Calculated properties

fcc Al(111)/hcp Ru(0001)/fcc Al(111) junction with 4 atomic layers of Ru, listed from the bottom up, strained by up to 3%, close-packed rows parallel, the two leads aligned / r²SCAN (remark: an idealized interface) / Bader charge transfer per unit area, bottom Al (positive when this Al donates electrons): 16.5 e/nm² / net areal charge of the Ru from Bader (QTAIM) partitioning: -32.9 e/nm² / net Bader charge of the upper Al normalised to interface area: 16.5 e/nm²